Calculated properties

orthorhombic BiCuHfS₄ (space group Imma) | DFT (PBEsol) (remark: doubtful: the gap is so narrow that the bands may be inverted) | direction-averaged hole mass mh (harmonic mean) 0.607 m0
orthorhombic Cd₃PbSSe₃ (space group Pmm2) | DFT-LDA | direction-averaged hole mass mh (harmonic mean) 0.774 m0